First-principles data

We ran r²SCAN shifted to the HSE06 gap on PrTm3S6 (P2_1/m, monoclinic) and found that its principal refractive index at 589 nm (10° from a) is 2.64, its real part of the refractive index for E ∥ b at 589 nm is 2.67 and its n (λ = 589 nm, E at 29° to c) is 2.68.

We ran r²SCAN shifted to the HSE06 gap on SbO2(OH) (Fdd2, orthorhombic) and found that its na(589 nm) is 1.71, its real part of the refractive index for E ∥ b at 589 nm is 1.69 and its refractive index n in the crystallographic c direction at λ = 589 nm is 1.69.

When IrP3O9 (Cc, monoclinic) is calculated with r²SCAN shifted to the HSE06 gap, the real part of the refractive index for E ∥ b at 589 nm is 1.74, the principal refractive index at 589 nm (50° from a) is 1.74 and the n (λ = 589 nm, E at 13° to c) is 1.78.

We ran r²SCAN+U shifted to the HSE06 gap on potassium manganate(VI) (Pnma, orthorhombic) and found that its na(589 nm) is 2.07, its real part of the refractive index for E ∥ b at 589 nm is 2.03 and its refractive index n in the crystallographic c direction at λ = 589 nm is 2.01.

We ran r²SCAN shifted to the HSE06 gap on silver disilicate (P2/c, monoclinic) and found that its n (λ = 589 nm, E at 26° to c) is 2.31, its principal refractive index at 589 nm (51° from a) is 2.38 and its real part of the refractive index for E ∥ b at 589 nm is 2.40.

When C6H12O2 (P-1) is calculated with r²SCAN+rVV10 shifted to the HSE06 gap, the refractive index at 589 nm for light polarized at 43° to b is 1.50, the refractive index at 589 nm for light polarized at 47° to b is 1.56 and the n (λ = 589 nm, E at 34° to c) is 1.58.

When C12H11N5O (P2_1, monoclinic) is calculated with r²SCAN+rVV10 shifted to the HSE06 gap, the n (λ = 589 nm, E at 32° to c) is 1.53, the principal refractive index at 589 nm (33° from a) is 2.09 and the real part of the refractive index for E ∥ b at 589 nm is 2.09.

We ran r²SCAN+rVV10 shifted to the HSE06 gap on C14H20N2O3S (P-1, triclinic) and found that its principal refractive index at 589 nm (32° from a) is 1.59, its n (λ = 589 nm, E at 44° to c) is 1.71 and its refractive index at 589 nm for light polarized at 21° to b is 1.82.

We ran r²SCAN+rVV10 shifted to the HSE06 gap on C13H10BrN3O (P-1, triclinic) and found that its principal refractive index at 589 nm (11° from a) is 1.66, its n (λ = 589 nm, E at 30° to c) is 1.84 and its refractive index at 589 nm for light polarized at 15° to b is 2.14.

We ran r²SCAN shifted to the HSE06 gap on Sc6ReO12 (R-3) and found that its ordinary refractive index at 589 nm is 2.26 and its refractive index n in the crystallographic c direction at λ = 589 nm is 2.24.

We ran r²SCAN+rVV10 shifted to the HSE06 gap on KLiOsBr6 (P-31c, trigonal) and found that its ordinary refractive index at 589 nm is 1.91 and its refractive index n in the crystallographic c direction at λ = 589 nm is 1.97.

We ran r²SCAN+rVV10 shifted to the HSE06 gap on C18H32N8O2 (P-1, triclinic) and found that its refractive index at 589 nm for light polarized at 48° to b is 1.53, its n (λ = 589 nm, E at 37° to c) is 1.78 and its principal refractive index at 589 nm (33° from a) is 1.82.

We ran r²SCAN+rVV10 shifted to the HSE06 gap on KAgTcBr6 (P-31c, trigonal) and found that its ordinary refractive index at 589 nm is 2.47 and its refractive index n in the crystallographic c direction at λ = 589 nm is 2.20.

When RbNbF5 (C2/c, monoclinic) is calculated with r²SCAN shifted to the HSE06 gap, the real part of the refractive index for E ∥ b at 589 nm is 1.49, the na(589 nm) is 1.50 and the refractive index n in the crystallographic c direction at λ = 589 nm is 3.38.

When scheelite-type NaTmMo2O8 (I-4, tetragonal) is calculated with r²SCAN shifted to the HSE06 gap, the ordinary refractive index at 589 nm is 2.20 and the refractive index n in the crystallographic c direction at λ = 589 nm is 2.11.

We ran r²SCAN+rVV10 shifted to the HSE06 gap on NiNF (P-3m1, trigonal) and found that its ordinary refractive index at 589 nm is 3.03 and its refractive index n in the crystallographic c direction at λ = 589 nm is 3.00.

We ran r²SCAN+rVV10 shifted to the HSE06 gap on manganese selenogallate (P-42m, tetragonal) and found that its ordinary refractive index at 589 nm is 2.75 and its refractive index n in the crystallographic c direction at λ = 589 nm is 2.81.

We ran r²SCAN+U shifted to the HSE06 gap on Na2CaWF8 (Pmmm, orthorhombic) and found that its na(589 nm) is 1.58, its real part of the refractive index for E ∥ b at 589 nm is 1.55 and its refractive index n in the crystallographic c direction at λ = 589 nm is 1.57.

We ran r²SCAN+rVV10 shifted to the HSE06 gap on chalcopyrite GaSb0.5As0.5 and found that its ordinary refractive index at 589 nm is 4.31 and its refractive index n in the crystallographic c direction at λ = 589 nm is 4.33.

When C16H12Cl2O3 (Cc, monoclinic) is calculated with r²SCAN+rVV10 shifted to the HSE06 gap, the real part of the refractive index for E ∥ b at 589 nm is 1.61, the n (λ = 589 nm, E at 24° to c) is 1.80 and the principal refractive index at 589 nm (17° from a) is 2.07.

When CaAgSeI (R-3m, rhombohedral) is calculated with r²SCAN+rVV10 shifted to the HSE06 gap, the ordinary refractive index at 589 nm is 2.42 and the refractive index n in the crystallographic c direction at λ = 589 nm is 2.46.

We ran r²SCAN shifted to the HSE06 gap on TaO2F (Imma) and found that its na(589 nm) is 1.91, its real part of the refractive index for E ∥ b at 589 nm is 2.11 and its refractive index n in the crystallographic c direction at λ = 589 nm is 1.81.

We ran r²SCAN+rVV10 shifted to the HSE06 gap on C28H32O4S2 (P-1) and found that its principal refractive index at 589 nm (13° from a) is 1.63, its refractive index at 589 nm for light polarized at 12° to b is 1.99 and its n (λ = 589 nm, E at 22° to c) is 2.16.

When K3TeCl (P2_1/m, monoclinic) is calculated with r²SCAN+rVV10 shifted to the HSE06 gap, the principal refractive index at 589 nm (23° from a) is 1.87, the real part of the refractive index for E ∥ b at 589 nm is 1.88 and the n (λ = 589 nm, E at 30° to c) is 1.94.

When Cu3InTiS4 (P2_1/m, monoclinic) is calculated with r²SCAN shifted to the HSE06 gap, the real part of the refractive index for E ∥ b at 589 nm is 2.95, the 589 nm index of refraction with vibration direction nearly normal to (001) is 2.98 and the principal refractive index at 589 nm (9° from a) is 3.33.

When PbTi2O6 (C2/m, monoclinic) is calculated with r²SCAN shifted to the HSE06 gap, the principal refractive index at 589 nm (5° from a) is 2.46, the 589 nm index of refraction with vibration direction nearly normal to (001) is 2.57 and the real part of the refractive index for E ∥ b at 589 nm is 2.63.

When Rb3La2BiSe6 (C2/m, monoclinic) is calculated with r²SCAN shifted to the HSE06 gap + spin-orbit coupling, the refractive index along c* at a wavelength of 589 nm is 2.55, the real part of the refractive index for E ∥ b at 589 nm is 2.84 and the na(589 nm) is 2.84.

When Ba2ErBiO6 (C2/m, monoclinic) is calculated with r²SCAN shifted to the HSE06 gap, the real part of the refractive index for E ∥ b at 589 nm is 2.08, the n(589 nm) for E ⊥ bc is 2.08 and the refractive index n in the crystallographic c direction at λ = 589 nm is 2.09.

When NiMnP2O7 (C2, monoclinic) is calculated with r²SCAN+U shifted to the HSE06 gap, the n (λ = 589 nm, E at 25° to c) is 1.71, the principal refractive index at 589 nm (38° from a) is 1.73 and the real part of the refractive index for E ∥ b at 589 nm is 1.74.

We ran r²SCAN shifted to the HSE06 gap + spin-orbit coupling on Ba3Bi4 (Fdd2, orthorhombic) and found that its na(589 nm) is 2.82, its real part of the refractive index for E ∥ b at 589 nm is 3.02 and its refractive index n in the crystallographic c direction at λ = 589 nm is 2.90.

We ran r²SCAN+U+rVV10 shifted to the HSE06 gap on CsNiRhBr6 (P312, trigonal) and found that its ordinary refractive index at 589 nm is 2.13 and its refractive index n in the crystallographic c direction at λ = 589 nm is 2.01.

When C4H6F4Li2N2O11S4 (P-1) is calculated with r²SCAN+rVV10 shifted to the HSE06 gap, the n (λ = 589 nm, E at 52° to c) is 1.51, the refractive index at 589 nm for light polarized at 49° to b is 1.55 and the principal refractive index at 589 nm (23° from a) is 1.57.